| compound | space group | case | functional | remark | result | experiment |
|---|---|---|---|---|---|---|
| ordered Ga0.5Sc0.5N | P-4m2 | - | DFT (PBEsol) | - | lowest optical phonon at the zone centre (negative if imaginary) 193.7 cm⁻¹; mean electronic relative permittivity 6.582 | - |
| Rh3Pb2Se2 | R-3m | - | r2SCAN meta-GGA | - | volume 20.1 Å³/atom | - |
| Ni2In3 | P-3m1 | +2% biaxial strain parallel to (0001), zero out-of-plane strain | PET-OMat-S (machine-learned potential) | - | lowest optical phonon at the zone centre (negative if imaginary) 91.96 cm⁻¹ | - |
| IrCuAl3 | P3m1 | -3.6% biaxial strain in the (10-10) plane, other dimensions held | DFT (PBE) | - | mean distance to the nearest neighbour 2.419 Å; shortest distance from Cu to its first shell of neighbours 2.398 Å; longest distance from Cu to its first shell of neighbours 2.842 Å | - |
| Pt8Ge3Si | Pmm2 | - | r2SCAN meta-GGA | - | density of states within about 0.4 eV of the Fermi level 0.360 states/eV per atom | - |
| WTiS3Se | P3m1 | - | DFT (PBE) | doubtful | density of states within about 0.2 eV of the Fermi level 0.182 states/eV per atom | - |
| In2O3 | P3121 | biaxial ε∥ = +1%, (11-20) plane | PBE0@PBE | - | calculated band gap 2.06 eV | unstrained In2O3 (Ia-3): band gap 2.61 eV (indirect) |
| LaMnPS | P4/nmm | 12 GPa | DFT (PBEsol) | - | change in volume -8.394 % | - |